According to PBEsol, TiHf₃CN₃ (space group P4mm) has a minimum optical phonon frequency ω_min at the Γ point (imaginary modes negative) of 107.0 cm⁻¹, a ρph(300 K) in the ab plane of 25.61 uOhm cm, a 300 K lattice-scattering resistivity along c of 35.61 uOhm cm, an electron-phonon interaction constant lambda of 0.815 and an electron mean free path λ (300 K) of 3.725 nm.

At the r²SCAN level, BaGeN₂ (space group P4/nmm) shows a volumetric mass density of 6.388 g/cc, a mean nearest-neighbor separation of 2.125 Å, an a of 3.927 Å, a c of 8.024 Å and a mean radius of the first coordination shell around the germanium site of 1.809 Å.

According to MACE-MPA-0 (machine-learned potential), Nb2Ni (space group I4/mcm) (+1.6% biaxial strain in the (100) plane) (remark: without LO-TO splitting) has a highest-frequency Γ mode without LO–TO splitting of 237 cm⁻¹.

According to RS-DDH, CsBrF₂ (space group R3̄m) has a calculated direct gap Eg,dir of 6.905 eV.